DFT results

According to HSE06, a Na substitutional on Pb (next to 6 Te) in Pb$_7$S$_2$Te$_5$ in #2 (substitution level 1/14) has a substitution energy E$_{sub}$ of -0.28 eV.
At the mBEEF level, Pb substituting for Mg in wolframite-type MgMoO4 in P2/c (1 in 4) (remark: doubtful: it includes the strain energy of another functional's geometry) shows a substitution energy E$_{sub}$ of 4.77 eV.
At the HSE06 level, a Hg substitutional on Al (site 2 of 6) in Al$_6$GaNP$_6$ in #8 (substitution level 1/18) (remark: doubtful) shows a substitution energy E$_{sub}$ of 3.01 eV.
According to r2SCAN+rVV10, Cu substituting for Pt (4-fold site) in Ca2TiPt3Si4 in C222 (1 in 9) has a substitution energy E$_{sub}$ of 1.73 eV.
At the r2SCAN level, a Mg substitutional on Ca in Cu$_2$CaO$_3$ in #59 (substitution level 1/8) shows a substitution energy E$_{sub}$ of 0.94 eV.
At the r2SCAN+D4 level, P substituting for As in TeAsI in C2/m (1 in 12) (remark: doubtful: it includes the strain energy of another functional's geometry) shows a substitution energy E$_{sub}$ of 0.48 eV.
At the optB88-vdW level, a Hf substitutional on In in CuAl2-type In$_2$Ag (substitution level 1/16) (remark: doubtful: it includes the strain energy of another functional's geometry) shows a substitution energy E$_{sub}$ of 0.71 eV.
According to MACE-MPA-0+D3(BJ) (machine-learned potential), an Y substitutional on Ti in TiO$_2$-II in #60 (substitution level 1/8) has a substitution energy E$_{sub}$ of 0.42 eV.
At the r2SCAN level, an As substitutional on Si (next to 2 Co and 2 Ni) in NiCo$_3$Si$_8$ in #123 (substitution level 1/32) shows a substitution energy E$_{sub}$ of 0.93 eV.
According to PBEsol, Pt substituting for Au in AuCu5Zn2 in Pbam (1 in 4) has a substitution energy E$_{sub}$ of -0.65 eV.
According to r2SCAN, a Sn substitutional on Ga in GaCsSe$_2$ in #15 (substitution level 1/8) (remark: doubtful) has a substitution energy E$_{sub}$ of 1.74 eV.
At the PET-OMat-S (machine-learned potential) level, a Si substitutional on Ge in ordered InSn$_{0.5}$Ge$_{0.5}$Te$_2$ in #10 (substitution level 1/4) shows a substitution energy E$_{sub}$ of 0.68 eV.
At the PBEsol level, an Ag substitutional on Al in Al$_2$Ru in #139 (substitution level 1/18) (remark: doubtful) shows a substitution energy E$_{sub}$ of 1.83 eV.
According to r2SCAN, an Al substitutional on Zn (next to 1 W, 5 Zn and 8 Zr) in Zn$_3$WZr$_4$ in #123 (substitution level 1/12) has a substitution energy E$_{sub}$ of -0.43 eV.
According to LDA, Br substituting for Cl (next to 1 Na and 1 Sc) in NaScIn2Cl6 in R3 (1 in 18) (remark: doubtful: it includes the strain energy of another functional's geometry) has a substitution energy E$_{sub}$ of 0.35 eV.
According to r2SCAN+rVV10, an Ag substitutional on Pt (10-fold site) in Ga$_6$Pt$_4$Ca in #187 (substitution level 1/12) (remark: doubtful: it includes the strain energy of another functional's geometry) has a substitution energy E$_{sub}$ of 1.62 eV.
According to PBEsol, Mn substituting for V (site 2 of 3) in V5B6 in Cmmm (1 in 20) has a substitution energy E$_{sub}$ of 1.01 eV.
At the r2SCAN level, Cl substituting for Te (site 5 of 5) in Sn4Ge2STe5 in P3m1 (1 in 20) shows a substitution energy E$_{sub}$ of -0.01 eV.
According to MACE-MPA-0+D3(BJ) (machine-learned potential), a Sr substitutional on Mg in chalcopyrite MgSiP$_2$ (substitution level 1/10) has a substitution energy E$_{sub}$ of 0.01 eV.
According to PET-OMat-S (machine-learned potential), a Bi substitutional on Nb (site 1 of 2) in Nb$_2$ZrHf$_2$S$_{10}$ in #156 (substitution level 1/6) (remark: doubtful: it includes the strain energy of another functional's geometry) has a substitution energy E$_{sub}$ of 2.46 eV.
At the PBEsol level, a Mo substitutional on Ti in In$_3$Ir$_2$Ti$_3$ in #189 (substitution level 1/9) shows a substitution energy E$_{sub}$ of 1.64 eV.
According to LDA, a Pb substitutional on Cu in CuPt$_7$ in #225 (substitution level 1/4) (remark: doubtful: it includes the strain energy of another functional's geometry) has a substitution energy E$_{sub}$ of 0.41 eV.
At the rMS-RPBEl level, Ta substituting for Sn in D019 Ti3Sn in P63/mmc (1 in 6) (remark: doubtful: it includes the strain energy of another functional's geometry) shows a substitution energy E$_{sub}$ of 1.85 eV.
At the PBEsol level, Sb substituting for Fe in FeB in Cmcm (1 in 12) shows a substitution energy E$_{sub}$ of 5.15 eV.
According to r2SCAN, a Sb substitutional on P in ordered PuAs$_{0.75}$P$_{0.25}$ in #221 (substitution level 1/4) has a substitution energy E$_{sub}$ of 0.88 eV.
At the LDA level, a Bi substitutional on S (site 2 of 3) in Ag$_3$PS$_4$ in #31 (substitution level 1/16) (remark: doubtful: it includes the strain energy of another functional's geometry) shows a substitution energy E$_{sub}$ of 2.07 eV.
At the PBEsol level, an Au substitutional on Cu in kaliochalcite (KH$_3$Cu$_2$S$_2$O$_{10}$) (substitution level 1/4) shows a substitution energy E$_{sub}$ of 1.79 eV.
At the PBEsol level, a Br substitutional on Se in ordered CdS$_{0.25}$Se$_{0.5}$Te$_{0.25}$ in #121 (substitution level 1/8) shows a substitution energy E$_{sub}$ of 0.49 eV.
At the HSE06 level, a Fe substitutional on Ni in Sn$_4$Ni$_2$Co in #166 (substitution level 1/8) (remark: doubtful) shows a substitution energy E$_{sub}$ of -2.03 eV.
At the r2SCAN+D3(BJ) level, a Rh substitutional on Sn in CdI2-type SnSe$_2$ (substitution level 1/9) shows a substitution energy E$_{sub}$ of 0.07 eV.
According to r2SCAN+SOC, an Yb substitutional on Sc in IrSc$_2$O$_6$ in #136 (substitution level 1/8) (remark: doubtful: it includes the strain energy of another functional's geometry) has a substitution energy E$_{sub}$ of 1.11 eV.
At the PET-OMAD-S (machine-learned potential) level, a Ti substitutional on Ca (17-fold site) in CaSi$_3$ in #139 (substitution level 1/16) shows a substitution energy E$_{sub}$ of 1.25 eV.